Calculations on the (001) surface of ZrCd in P4/nmm (8.9 Å film) with r2SCAN+SOC yield a work function of 3.93 eV.

With MS0, we obtain for OSeU (1 0 0) in No. 129 (3.8 Å film) (remark: doubtful) a work function of 4.41 eV.

With r²SCAN, we obtain for Au3Sb2Sn2 (1 1 0) in No. 12 (12.1 Å film) a work function of 4.53 eV.

With r²SCAN, we obtain for AlHfNTi2 (1 1 0) in No. 63 (8.9 Å film) a work function of 3.47 eV.

With HSE, we obtain for GeNb2Ni2Si (0 1 0) in No. 26 (7.1 Å film) a work function of 4.23 eV.

With GGA-PBEsol, we obtain for La3Pd2Sn4 (0 1 0) in No. 12 (9.4 Å film) a work function of 3.69 eV.

With GGA-PBEsol, we obtain for CaLa2Ni2 (1 0 0) in No. 65 (6.2 Å film) a work function of 2.88 eV.

Calculations on a freestanding sheet of HfSe8Ta2Ti in No. 8 (1 layer) with mBEEF yield a work function of 5.28 eV.

With HSE, we obtain for the (11-20) surface of YGaGe in P3m1 (4.1 Å film) a work function of 4.25 eV.

With SG4, we obtain for CGe (11-20) in No. 187 (6.4 Å film) a work function of 4.56 eV.

With mTASK, we obtain for CuHfMoTi (1 1 0) in No. 99 (9.1 Å film) a work function of 3.88 eV.

Calculations on Heusler GaNbNi2 (1 1 0) (4.2 Å film) with r²SCAN yield a work function of 4.62 eV.

Calculations on Mn3SiTa2 (10-10) in No. 194 (12.5 Å film) with HISS (remark: doubtful) yield a work function of 4.53 eV.

With HSE, we obtain for Co4Ge6Hf (0 0 1) in No. 121 (4.3 Å film) a work function of 5.02 eV.

With DFT-LDA, we obtain for Te-site P (PTe) in a sheet of IScTe (1 in 12) (remark: doubtful) a work function of 5.78 eV.

With HSE, we obtain for the (001) surface of LiO2 in Pa-3 (7.2 Å film) a work function of 5.61 eV.